At the LC-ωPBE-D3(BJ)/SMD//B3LYP-D4 level, the aqueous cleavage of the Si-O bond of Si(OPO(OH)2)(OSiH3)2-OSiH3 (a cluster model of SiO2) by water (helped by H3PO4) (3 further explicit waters, etchant at 1 mol/L, associative path) (remark: this method missed its lab check) shows a Gibbs free energy of the product complex relative to the separated reactants at 25 °C of 5.0 kJ/mol.

According to DLPNO-CCSD(T)/CBS//B3LYP-D4 plus ωB97M-V/SMD solvation, the wet-etch reaction in which liquid water breaks the Si-Si bond of silicon modeled as a SiH(SiH3)2-SiH3 cluster (direct pathway with no adduct intermediate, in pure water, 2 extra water molecules treated explicitly) (remark: this method missed its lab check; the change with temperature is unreliable) has a log10 of the Eyring rate constant per bond (s⁻¹) in pure water at 80 °C of -13.4 and a log10 of the Eyring rate constant per bond (s⁻¹) in pure water at 160 °C of -10.0.

At the LDA + Kubo-Greenwood on PBEsol geometries level, randomly distributed substitutional F on Cu sites in cubic Cu (Fm-3m, No. 225) (N_defects/N_sites = 5.8/100, static ions, directional average) (remark: many defects may have changed form on relaxing) shows a ρ0 of 27.7 μΩ-cm and a residual electrical resistivity normalized by defect concentration of 4.8 μΩ cm per % of sites.

At the LAK with a full core hole on r²SCAN geometries level, a hydroxyl's O at interstitial H (charge +1) in amorphous In-Ga-Zn oxide (In:Ga:Zn = 2:1:1) (remark: such values missed their lab check; a learned potential made the glass; some sites aren't minima in HSE06; some sites include a lasting rearrangement of the glass) shows a shift of the O K-edge absorption centroid relative to the same atom without the defect, mean over the 4 sites bonded to 1 In, 1 Ga and 1 Zn of 1.08 eV and a mean O K-edge XAS centroid shift for the 3 sites bonded to 1 In and 2 Zn, relative to the same atom in the defect-free structure of 1.07 eV.